Simulation summary

hydroxylated (101) surface of α-cristobalite SiO2 with 4.9 single silanol groups nm⁻², etch step (*O)3Si(OH) + SF4(g) → (*O)3SiF + SF3(OH)(g) (SF4 replacing OH), cell area 1.63 nm²; ωB97M-V//r2SCAN+rVV10 (remark: r2SCAN+rVV10 missed its lab check on barriers); reaction barrier with respect to the adsorbed reactant 1.02 eV; transition state energy with respect to the separated reactants 0.56 eV; barrier for the reverse step, starting from the adsorbed products 1.03 eV; effective barrier including desorption, defined as the largest rise from any state to a later state 1.02 eV
amorphous HfO2 with 6.7 OH per nm², reaction SiMe3(NEt2) → SiMe3* + NEt2* (SiMe3(NEt2) = (diethylamino)trimethylsilane), 1.19 nm² cell; HSE06-D3(BJ)//r2SCAN+rVV10 (remark: r2SCAN+rVV10 missed its lab check on barriers; one patch of a glass that a learned potential made); energy barrier with respect to the adsorbed state 1.61 eV; ETS relative to the separated reactants 0.37 eV
Cu2O(100) with 5.6 bridging OH per nm² (a model of copper's native oxide), reaction C2H5O* → C2H4 + OH* at a full inhibitor layer of ethanol (bound by EtOH + OH* → C2H5O* + H2O; 5.6 per nm²), 1.43 nm² cell; rev-vdW-DF2//r2SCAN+rVV10 (remark: r2SCAN+rVV10 missed its lab check on layers' densities and losses); activation energy Ea 2.44 eV; reaction energy excluding product desorption 0.61 eV; energy of reaction to the separated products 0.85 eV; byproduct desorption energy, E_des 0.24 eV
hydroxylated wurtzite ZnO(0001), with 5.6 bridging OH per nm², reaction O-H* + InMe3 → O-InMe2* + CH4 (first ligand exchange), 1.08 nm² cell; HSE06-D3(BJ)//r2SCAN+rVV10 (remark: r2SCAN+rVV10 missed its lab check on barriers; the polar slab has an unscreened field); activation energy with respect to the adsorbed reactant 0.85 eV; ETS relative to separated reactants -0.60 eV; ΔE‡_rev (adsorbed products) 1.64 eV
clean Si(001)-2×1 with −1.5% in-plane biaxial strain, reaction AsH3(g) → AsH2* + H* (dissociative adsorption) at the two atoms of one dimer (bare Si and bare Si), surface supercell of 2.29 nm²; r2SCAN+rVV10 (remark: this method missed its lab check on barriers); activation energy with respect to the adsorbed reactant 0.61 eV; ETS relative to separated reactants -0.41 eV; reverse activation energy 2.09 eV
(0001) surface of β-Si3N4 terminated by OH (6.0 nm⁻²) and NH (6.0 nm⁻²), etch step (*N)2(*NH)SiF + HF(g) → (*N)2SiF2···*NH2 (HF adding across the Si-N back bond (to *NH)), in-plane cell area of 1.50 nm²; RPBE//r2SCAN+rVV10 (remark: r2SCAN+rVV10 missed its lab check on barriers; the surface is metastable, as it has a lower form); reaction barrier measured from the adsorbed initial state 1.35 eV; TS energy relative to isolated reactants 1.27 eV; reverse activation energy 0.38 eV
bare TiC(100), reaction SiMe3(NMe2) → C5H14NSi* + H* (by C-H scission; SiMe3(NMe2) = (dimethylamino)trimethylsilane), 1.21 nm² cell; rev-vdW-DF2//r2SCAN+rVV10 (remark: r2SCAN+rVV10 missed its lab check on barriers); energy barrier with respect to the adsorbed state 1.07 eV; ETS relative to the separated reactants 0.11 eV
Ge(110) surface with each topmost Ge atom bonded to one H atom, etch step (*Ge)(*GeH)2GeH + H2O(g) + H2O(g) → (*Ge)(*GeH)2Ge(OH) + H2(g) + H2O(g) (H2O replacing H, with a second H2O as the proton's relay), in-plane cell area of 1.36 nm²; HSE06-D3(BJ)//r2SCAN+rVV10 with a CCSD(T) cluster correction (remark: r2SCAN+rVV10 missed its lab check on barriers); reaction barrier measured from the adsorbed initial state 2.18 eV; TS energy relative to isolated reactants 1.74 eV; ΔE‡_rev (adsorbed products → TS) 2.07 eV